Calculations on ordered YClI0.5Br1.5 in P1 with HISS (remark: doubtful: it includes the strain energy of another functional's geometry) yield an energy of mixing ΔE_mix (reference states: YClBr2 and YClI2, both in space group C2/m) of 1.141 meV/atom.